Calculated properties

Q: What does r2SCAN+SOC give for p-type conduction in palmierite (potassium lead sulfate)?
A: The Seebeck coefficient at 600 K (doping 1e+18 per cm³) is 776 μV/K, the Seebeck coefficient at 600 K (doping 1e+19 per cm³) is 578 μV/K, the Seebeck coefficient at 600 K (doping 1e+20 per cm³) is 380 μV/K and the Seebeck coefficient at 600 K (doping 1e+21 per cm³) is 178 μV/K.